DFT results

HSE06 on r²SCAN geometries run on low-density a-InGaZnO4 (ρ = 5.24 g/cm³), H atom (neighbours Ga at 1.72 Å (which has 3 O), Ga at 1.74 Å (3 O); nearest O at 2.70 and 2.71 Å) at an O vacancy holding two H (charge +2; as one H on metal and a hydroxyl; the missing O was bonded to 2 Ga and 2 Zn; nearest metals Ga at 1.8 Å, Ga at 1.9 Å, Zn at 2.6 Å, Zn at 3.4 Å and Zn at 3.6 Å) (remark: such values missed their lab check, which had only other elements; a learned potential made the glass; includes a lasting rearrangement of the glass) finished: ²H QCC (C_Q) = 0.079 MHz, EFG asymmetry parameter η = 0.13
PBE0-D3(BJ)//ωB97X-D3(BJ) run on the gas-phase dissociative electron attachment e⁻ + InOF → InO⁻ + F (remark: not checked against measurements) finished: thermochemical reaction threshold ΔE(0 K) = 1.76 eV
DFT (PBEsol) run on Au cluster with 5 atoms on Ta(110), unreacted with the surface (remark: the same calculation in r2SCAN+rVV10 missed its lab check) finished: energy of the heaped or upright form less the flat-lying form = 1.58 eV
rev-vdW-DF2 with HSE06 band edges run on magnesium oxide (space group Fm-3m), Hf-on-Mg substitution, with the pure elements as reservoirs (remark: not checked against measurements) finished: formation energy (EF = Eg/2) = -0.34 eV, stable charge state q at midgap EF = 2 e
HSE06-D3(BJ) on r²SCAN+rVV10 geometries run on monolayer H-MoTe2 on a polar monolayer of CuInP2S6, √3×√3 on 1×1 cells, rotated by 30°, the polar layer strained to fit, as the polar layer's dipole switches from away from H-MoTe2 to toward it (remark: not checked against measurements) finished: electrostatic potential step change, top minus bottom vacuum = 1.104 V
r²SCAN+rVV10//rev-vdW-DF2 run on SiI3N(CH3)2(ads) → SiI2N(CH3)2(ads) + I(ads) on Si-terminated NbSi2(10-12) (remark: the same calculation in rev-vdW-DF2 missed its lab check; further bonds break past the saddle) finished: ETS − EIS, with the adsorbed reactant as initial state = 0.18 eV, apparent activation energy relative to the gas-phase reactant = -0.86 eV
ωB97M-V/SMD//B3LYP-D4 with 12 explicit outer waters and a learned potential's vibrations run on aqueous conversion of [Cu(C3H4N2)(OH)(H2O)3]⁺ (square pyramidal, doublet, ligand bound by 1 ring N, protonated at ring N) to [Cu(C3H4N2)(OH)(H2O)4]⁺ (octahedral, doublet, ligand bound by 1 ring N, protonated at ring N), balanced by liquid water; ligand, in any protonation state: imidazole (remark: not checked against measurements; unsure by about 10 kJ/mol) finished: standard Gibbs free energy change at 25 °C = 5.0 kJ/mol
r²SCAN+rVV10 run on uncovered (111) face of aluminum, surface Al atom (bonded to 9 Al, and to Cl of the adsorbate; 0.2 Å above the adsorbate-free surface's top heavy atom) beside reacted SiH2Cl2 (split into ClH2Si (on Al) and Cl (on Al)), coverage 0.91 per nm² (remark: other products may be lower) finished: lower end of the Al–Al bond-length range = 2.80 Å, max. Al-Al bond distance = 2.97 Å, interatomic distance of the Al-Cl bond (substrate to adsorbate) = 2.53 Å
r²SCAN ΔSCF on r²SCAN+rVV10 geometries run on bare NiSi(010), in the setting Pnma, whose b is the shortest axis, F atom (bonded to C; one of 6 alike) of intact adsorbed hexafluoroacetylacetone (enol), coverage 0.89 per nm² (remark: its lab check passed, but had no case like this; the thin slab distorts; the surface is metastable, as it has a lower form) finished: F 1s binding energy (referenced to the Fermi level, calibrated to one measured line) = 687.80 eV
r2SCAN meta-GGA run on beta-gallium oxide (space group C2/m), Ag-on-Ga substitution, on the Ga site with 6 O neighbours at a mean 2.00 Å, net spin 0 μB at charge +2 and 1 μB at charge +1 (remark: one charge would lose its carrier to a band) finished: mass-weighted lattice relaxation ΔQ between the +2 and +1 charge states = 1.62 amu^½ Å, largest shift in atomic position between the relaxed +2 and +1 charge states = 0.17 Å
rev-vdW-DF2 run on NH2 on O-capped TiN(111), one full O layer on the next layer's N sites, coverage 1.08 per nm², intact (remark: an idealized termination; a bond of the surface opens) finished: length of the shortest adsorbate-to-surface N-Ti bond = 1.88 Å
rev-vdW-DF2//r²SCAN+rVV10 run on a-SiO2 (4.1 OH/nm²), reaction [C2H3O2]* + HfCp(OMe)3 → OMe* + [C2H3O2]Hf(C5H5)(OMe)2 (HfCp(OMe)3 = (cyclopentadienyl)trimethoxohafnium) at a full inhibitor layer of acetic acid (bound by AcOH + OH* → C2H3O2* + H2O; 3.4 per nm²), less one molecule per cell,, 1.45 nm² cell (remark: not checked against measurements; one patch of a glass that a learned potential made; the slab has a lower form) finished: ETS relative to the separated reactants = 0.17 eV, transition-state energy relative to the adsorbed state = 1.06 eV, reaction energy from the separated reactants to the adsorbed products = -0.66 eV, reaction energy from the separated reactants to the separated products = -0.35 eV
DFT (PBEsol) run on Mg2Ni3P (space group R-3m) (remark: not checked against measurements) finished: Sharvin conductance per unit area through the (0001) plane = 1.02 ×10¹⁵ S/m², Sharvin conductance per unit area through the (10-10) plane = 0.553 ×10¹⁵ S/m², Sharvin conductance per unit area through the (11-20) plane = 0.544 ×10¹⁵ S/m², Sharvin conductance per unit area through the (10-11) plane = 0.603 ×10¹⁵ S/m², orientation-averaged ballistic conductance per unit area = 0.730 ×10¹⁵ S/m²
harmonic transition-state theory on optB88-vdW//rev-vdW-DF2 run on reaction TiF4* + SiCl3* → TiF3* + SiCl3F* on Si-terminated C49-TiSi2(021) (axes a < c < b) (remark: the same calculation in rev-vdW-DF2 missed its lab check on barriers; the saddle is only one stage's, and another may be higher; DFT didn't follow the whole path) finished: 200 °C forward rate constant per site at unit coverages, log10(k/s⁻¹) = 4.4, 300 °C forward rate constant per site at unit coverages, log10(k/s⁻¹) = 5.7, 400 °C forward rate constant per site at unit coverages, log10(k/s⁻¹) = 6.5
r2SCAN meta-GGA run on amorphous indium-zinc oxide (1:2 In:Zn), In atom (bonded to 6 O; to 5 O without the defect; 3.53 Å from the defect) at an O vacancy (charge +2; the missing O was bonded to 2 In and 2 Zn; nearest metals In at 2.2 Å, Zn at 2.3 Å, Zn at 2.4 Å, In at 2.6 Å and Zn at 3.4 Å) (remark: not checked against measurements; a learned potential made the glass; includes a lasting rearrangement of the glass; without the cell's charged background, about 0.2 eV higher per unit of positive charge; with the core hole its sign may differ) finished: initial-state ΔBE(In 1s) vs. the In mean in the defect-free film = 0.39 eV, initial-state In 1s core-level binding energy shift relative to the same atom in the defect-free structure = 0.20 eV
optB88-vdW//rev-vdW-DF2 run on the reaction Mo(CH2CHCH2)Cp(CO)2* → Mo(CH2CHCH)Cp(CO)2* + H* on Mo(110) precovered with 11.4 H per nm², 1.75 nm² cell (remark: the same calculation in rev-vdW-DF2 missed its lab check on clean surfaces' barriers) finished: apparent activation energy relative to the gas-phase reactant = -2.62 eV, TS energy shift, covered minus clean surface, gas-referenced = 1.48 eV
HSE06 (relaxed in HSE06) run on O-site N in amorphous Ga-Zn mixed oxide ([Ga]:[Zn] = 1:5) (remark: a learned potential made the glass; not checked against measurements, and a related check on crystals missed) finished: site-to-site standard deviation of the oxygen vacancy filling energy (from ½N2, charge 0 → -1, EF at the conduction band minimum) = 0.47 eV, site-to-site standard deviation of the oxygen vacancy filling energy (from ½N2, charge +2 → -1, EF at the conduction band minimum) = 0.85 eV
HSE06 (partly with r²SCAN force constants) + T-matrix and Boltzmann transport run on wurtzite indium nitride (space group P6_3mc), Ga-on-In substitution, neutral, 1e20 defects/cm³, averaged over directions (remark: the same calculation in r2SCAN missed its lab check) finished: κ_lat at room temperature with the defects modeled as pure mass disorder = 96.5 W/mK, lattice thermal conductivity κL at room temperature including only the force-constant perturbation of the defect = 109 W/mK
HSE06 ΔSCF on r²SCAN+rVV10 geometries run on hydroxylated (-111) surface of monoclinic ZrO2 with 4.5 bridging OH groups per nm², C atom (in C11H24HfN3; bonded to H, 2 C and Hf; one of 5 alike) of reacted HfCp(NMe2)3 (turned into C11H24HfN3 (with H from the slab, on O)), coverage 0.75 per nm² (remark: not checked against measurements; other products may be lower) finished: carbon 1s core-electron binding energy shift (ΔCEBE) relative to C bonded to H, 2 C and Hf in tris(dimethylamino)cyclopentadienyl hafnium vapor = -0.19 eV
r²SCAN+rVV10 run on vacuum-separated HfO2 (001) slab containing 2 cation planes and constructed from the non-centrosymmetric orthorhombic structure (space group Pca2_1), polar axis c, 1×2 cell, with 1 × (O²⁻ added on the positive face and O²⁻ taken off on the negative face) per 52 Å² cell, faces named by its polarization as cut (remark: not checked against measurements; the film left that phase as it relaxed, and what it became depends on the search) finished: interlayer relaxation between cation layers 1 and 2 relative to the bulk (numbered from the positive polar surface) = -8.0 %
r2SCAN meta-GGA run on amorphous In-Zn oxide (In:Zn = 2:1), Zn atom (bonded to 4 O; 2.68 Å from the defect) at interstitial H (charge +1; as a hydroxyl; nearest metals Zn at 2.7 Å, In at 2.7 Å, In at 2.9 Å, Zn at 3.0 Å and In at 3.2 Å) (remark: such values missed their lab check; a learned potential made the glass) finished: C_Q(⁶⁷Zn) = 28.8 MHz, EFG asymmetry parameter η = 0.81
r²SCAN+rVV10 + spin-orbit coupling run on interstitial zirconium within the layer of free-standing single-layer 1T-ZrS2 (remark: such values missed their lab check) finished: transition level ε(2+/1+) measured from the VBM = 0.94 eV, transition level ε(2+/1+) measured down from the CBM = 0.55 eV, ε(+2/+1) − E_vac = -5.82 eV
r2SCAN meta-GGA run on amorphous In-Ga-Zn-O (In:Ga:Zn = 1:2:1), O atom (neighbours Ga at 1.85 Å (which has 3 O), Ga at 1.85 Å (4 O), Zn at 2.00 Å (4 O); 2.86 Å from the defect) at an O vacancy (charge +1; the missing O was bonded to 1 In, 2 Ga and 1 Zn; nearest metals Ga at 1.8 Å, Zn at 2.3 Å, Ga at 2.4 Å, In at 2.5 Å and Ga at 3.6 Å) (remark: not checked against measurements; a learned potential made the glass; this form is never the stable one in HSE06) finished: A_iso(¹⁷O) = -47.5 MHz, principal value of A(¹⁷O) with the smallest magnitude = -34.6 MHz, intermediate-magnitude principal component of the oxygen-17 hyperfine interaction = -34.7 MHz, principal value of A(¹⁷O) with the largest magnitude = -73.3 MHz
r2SCAN meta-GGA run on amorphous indium-zinc oxide (1:1 In:Zn), O atom (bonded to 3 In and 1 Zn at 2.05 to 2.42 Å), defect-free, quenched sample 3 (remark: such values missed their lab check; a learned potential made the glass) finished: nuclear quadrupole coupling constant C_Q of ¹⁷O = 3.96 MHz, EFG asymmetry parameter η = 0.38
harmonic transition-state theory on optB88-vdW//rev-vdW-DF2 run on elementary step AlH(CH3)2Cl* + TiCl3* → Al(CH3)2Cl* + TiHCl3* on Al-terminated Al3Ti(110) (remark: the same calculation in rev-vdW-DF2 missed its lab check on barriers; further bonds break past the saddle) finished: 200 °C forward rate constant per site at unit coverages, log10(k/s⁻¹) = 6.3, 300 °C forward rate constant per site at unit coverages, log10(k/s⁻¹) = 7.5, 400 °C forward rate constant per site at unit coverages, log10(k/s⁻¹) = 8.4
r2SCAN meta-GGA run on Mo2N (space group I41/amd), free-standing 0.59 nm diameter [001] nanowire, 18 atoms per repeat, as Mo12N6, 300 K, current along the wire (remark: not checked against measurements) finished: ballistic conductance at E − EF = -0.2 eV = 1.99 G₀, ballistic conductance at E − EF = -0.1 eV = 0.720 G₀, ballistic conductance at E − EF = +0.1 eV = 0.527 G₀, ballistic conductance at E − EF = +0.2 eV = 2.25 G₀
r²SCAN+rVV10 run on 180° (11-20) domain wall in the R3c phase of LiNb0.136Ta0.864O3, the Y wall, one random arrangement of 220 sites finished: unit-cell edge a of a single domain = 5.116 Å, c (single domain) = 13.774 Å
HISS run on oxygen vacancy near the a-HfO2/a-In3GaZn2O8 interface, 0.5 Å into the amorphous In3GaZn2O8 from interface 1, total charge 0, reaction: the O vacancy + H2 → 2 H on its cations (remark: one path at one site in one model; not checked against measurements) finished: relative energy of the initial state (zero: separated neutral site and H2 gas molecule) = 0.40 eV, ETS relative to neutral site + H2(g) = 1.46 eV, EFS relative to neutral site + H2(g) = 0.24 eV
r2SCAN meta-GGA run on amorphous In-Ga-Zn-O (In:Ga:Zn = 3:2:1), In atom (neighbours O at 2.05, 2.05, 2.10, 2.10 and 2.50 Å; nearest metal Ga at 3.00 Å; 3.97 Å from the defect) at an O vacancy (charge +1; the missing O was bonded to 3 In and 1 Ga; nearest metals Ga at 1.5 Å, In at 1.9 Å, In at 2.3 Å, In at 2.9 Å and Ga at 3.7 Å) (remark: a learned potential made the glass; this form is never the stable one in HSE06) finished: s contribution to the local spin moment in the PAW sphere = 0.003 electrons, p-projected spin density integrated over the atomic PAW sphere = 0.003 electrons, d contribution to the atomic spin moment inside the PAW sphere = 0.002 electrons
HSE06 on r²SCAN+rVV10 geometries run on a free-standing (001) film of 2 cation layers cut from tetragonal (P42/nmc) Hf0.5Zr0.5O2, indexed on a 3.6 × 3.6 × 5.2 Å cell, Hf and Zr in alternate planes, in-plane lattice relaxed, with areas as cut, bare, held to its symmetry (remark: not checked against measurements; keeps its phase only while its symmetry is held; the k-mesh can miss a band edge) finished: Eea relative to the bulk conduction-band edge (mean of both sides) = 2.80 eV
scalar-relativistic r²SCAN run on Xe–Cs pair (neutral atoms, isolated), lowest electronic state found, the interaction energy over the bare nuclei's repulsion (remark: not checked against measurements) finished: screening function at an interatomic distance of 0.8 Å = 0.0155, screening function at an interatomic distance of 0.9 Å = 0.0114, screening function at an interatomic distance of 1 Å = 0.00843, screening function at an interatomic distance of 1.1 Å = 0.00643, screening function at an interatomic distance of 1.2 Å = 0.00501, screening function at an interatomic distance of 1.3 Å = 0.00395
DLPNO-CCSD(T)/CBS//B3LYP-D4 plus ωB97M-V/SMD solvation with no outer waters run on aqueous half-reaction [SeO2(OH)2] + 2 H⁺ + 2 e⁻ ⇌ [SeO(OH)2] + H2O (remark: the same calculation in ωB97M-V/SMD missed its lab check; the method's mean absolute error on like measurements is 0.29 V) finished: E° vs SHE = 1.31 V